AgAlTeS (Cc) by r2SCAN => density 4.78 g/cm³, energy above competing phases 48 meV/atom, cohesive energy 3.56 eV/atom
SrGa2B2O7 (Cmcm) by r2SCAN+rVV10 => bulk modulus 96 GPa
Y4NS3 (I4/mmm) by r2SCAN => share of the equilibrium shape on {001} 30.1 %
Sc6Ni2Ge (Immm) by r2SCAN => formation energy -0.46 eV/atom
In3GaBi4 (P-43m), N at an interstitial site by r2SCAN+rVV10 => volume that one added N atom takes up -85.9 Å³, change of the cell's net moment with one N atom added 0.00 μB
BaV4O10 (P-1) by r2SCAN+U => formation energy -2.61 eV/atom
Cs4Ca3F10 (I4/mmm) by r2SCAN => density 4.18 g/cm³, energy above competing phases 0 meV/atom, cohesive energy 4.68 eV/atom
Nd3GaO6 (Cmc2_1) by r2SCAN => formation energy -3.29 eV/atom
Au, (111) slab by r2SCAN+rVV10 => work function 5.28 eV; vs experiment: work function = 5.26 eV (fcc, single crystal, (111) face)
Zr5GaSn3 (P63/mcm), (11-20) surface by PBEsol => work function 4.06 eV
Al2Te3 (R-3m), (0001) surface by r2SCAN+D4 => work function 5.49 eV
Ti6Cr7 (R-3m) by PBEsol => formation energy -0.03 eV/atom
CdGaAl3Sb4Se (R3m) by r2SCAN+rVV10 => formation energy -0.32 eV/atom
Cs2NaGdCl6 (Fm-3m) by r2SCAN => shear modulus 12 GPa, Young's modulus 31 GPa
SrFeIrO6 (P312) by r2SCAN (remark: the crystal is unstable) => energy to give off O2 -0.29 eV per molecule
Ti6CN2 (P42/mnm), (210) surface by r2SCAN => work function 3.86 eV